Calculated properties

[DFT (r2SCAN)] Se1 Te1 Zr1, 2D sheet, two layers, parallel, Te over Se (remark: doubtful): electron affinity χ = 5.23 eV
[PET-OMat-S (machine-learned potential)] Pb3CdS4 [R-3m]: ΔE_f = -0.53 eV per atom
[HSEsol] hexagonal GaInO3 [P6_3/mmc]: theoretical band gap E_g = 3.14 eV; vs observed: GaInO3 (β-Ga2O3 type, C2/m): band gap = 3.3 eV (approximate)
[SevenNet-0 (machine-learned potential)] Cd2 S1 Se1 Te1 Zn1 [Pmn2_1], 2 + 2 superlattice: ΔE_f = -0.58 eV per atom